The Cl-Na pair (Cl_Te–Na_Cd) in zinc blende cadmium telluride (space group F-43m) (charge 0, C3v symmetry) was studied in HSE06 at r²SCAN's lattice (remark: the cell may be too small), where its bond length Cl-Na (at the defect, 64-site cell, one k-point) equals 2.711 Å.